DFT results

[HSE06 hybrid DFT] HfZrO4 in Pc, #7, Y-on-Hf substitution (Y_Hf), compositionally ordered alloy: transition level ε(0/−) measured from the VBM = 0.60 eV, transition level ε(0/−) measured down from the CBM = 4.98 eV
[HSE06 hybrid DFT] Ba4AgAuO6 in Cmcm, #63, missing Ba atom (V_Ba), 8e Wyckoff site, (x, y, z) = (0.35, 0, 0) (remark: further charges may be stable): transition level ε(−/2−) measured from the VBM = 0.43 eV, transition level ε(−/2−) measured down from the CBM = 2.63 eV
[DD-RSH-CAM] leiteite ZnAs2O4, native As interstitial (As_i): transition level ε(3+/+) measured from the VBM = 1.97 eV, transition level ε(3+/+) measured down from the CBM = 4.04 eV, transition level ε(+/0) measured from the VBM = 3.58 eV, transition level ε(+/0) measured down from the CBM = 2.43 eV, transition level ε(0/−) measured from the VBM = 3.63 eV, transition level ε(0/−) measured down from the CBM = 2.39 eV
[r2SCAN meta-GGA] monoclinic HfO2 in P2_1/c, #14, Si–Y complex (Si_Hf–Y_Hf): transition level ε(0/−) measured from the VBM = 0.41 eV
[HSE06 hybrid DFT] Au2O(SeO3)2 in Pba2, interstitial Li (remark: further charges may be stable): transition level ε(+/0) measured from the VBM = 2.40 eV, transition level ε(+/0) measured down from the CBM = 0.59 eV
[r²SCAN+rVV10 with HSE06 band edges] AgGaSiSe4 in I-4, Sn on Ga's site: transition level ε(+/0) measured from the VBM = 1.38 eV, transition level ε(+/0) measured down from the CBM = 1.26 eV, transition level ε(0/−) measured from the VBM = 1.51 eV, transition level ε(0/−) measured down from the CBM = 1.13 eV
[HSE06 hybrid DFT] α-Al2O3, Be-on-Al substitution (Be_Al): transition level ε(2+/+) measured from the VBM = 0.37 eV, transition level ε(2+/+) measured down from the CBM = 7.74 eV, transition level ε(+/0) measured from the VBM = 0.82 eV, transition level ε(+/0) measured down from the CBM = 7.28 eV, transition level ε(0/−) measured from the VBM = 1.18 eV, transition level ε(0/−) measured down from the CBM = 6.93 eV
[HSE06 hybrid DFT] Ba8In8O19 in Cm, #8, C-on-O substitution (C_O), Wyck. 4b, frac. coords. 0.28 0.39 0.22: transition level ε(+/0) measured from the VBM = 1.98 eV, transition level ε(+/0) measured down from the CBM = 0.53 eV, transition level ε(0/2−) measured from the VBM = 2.11 eV, transition level ε(0/2−) measured down from the CBM = 0.40 eV
[r²SCAN with HSE06 band edges] LaGaOS2 in Pbcm, #57, O antisite on the S site (O_S), Wyckoff 4d, x = 0.34, y = 0.51, z = 0.25: transition level ε(0/2−) measured from the VBM = 2.62 eV, transition level ε(0/2−) measured down from the CBM = 0.42 eV
[HSE06 hybrid DFT] Sn2TeS3 in C2/m, #12, Al-on-Sn substitution (Al_Sn), crystallographic site 4i, (x, y, z) = (0.25, 0, 0.5): transition level ε(0/−) measured from the VBM = 0.30 eV, transition level ε(0/−) measured down from the CBM = 0.75 eV
[r²SCAN with HSE06 band edges] CuBeGaSe3 in Cm, #8, Be antisite on the Ga site (Be_Ga): transition level ε(0/−) measured from the VBM = 0.12 eV, transition level ε(0/−) measured down from the CBM = 1.67 eV
[DD-RSH-CAM] β-GaS in P6_3/mmc, #194, P-on-S substitution (P_S): transition level ε(0/−) measured from the VBM = 0.84 eV, transition level ε(0/−) measured down from the CBM = 1.94 eV